First-principles data

Formula & System & Theory & Remark & Total energy of the corresponding bulk phase relative to the bulk m-phase (P21/c) [meV per cation] \\
\hline
free-standing (001) slab of polar orthorhombic (Pca21) HfO2 with 6 cation layers & 1 by 2 cell, polar axis c, positive face takes up 3 OH⁻ and negative face an equal number of H⁺ per 52 Å² cell & HSE06 on r2SCAN+rVV10 geometries & not checked against measurements & 72.4 \\